Calculated properties

compound	symmetry	case	method	remark	total spin moment per cell [μ_B]	max. atomic spin moment ms [μ_B]
Be1 Cu2 Si1 Te4	I-42m	Mn_Cu, 1 out of 8	r2SCAN+rVV10	doubtful: the moment doesn't fit the electron count, so bands are partly filled on this k-mesh	4.371	4.267
hexagonal gallium(II) sulfide	-	Ca_Ga, 1 out of 16	mTASK	-	1	0.303